Simulation summary

hydroxylated α-Al2O3(0001), with 15.3 bridging OH per nm², C atom (bonded to 3 H and N; one of 8 alike) of intact adsorbed Zr(NMe2)4, coverage 0.73 per nm² | HSE06 ΔSCF on r2SCAN+rVV10 geometries (remark: its lab check passed, but had no case like this) | BE(C 1s) relative to E<sub>vac</sub> of the surface prior to adsorption (single-line experimental calibration): 289.69 eV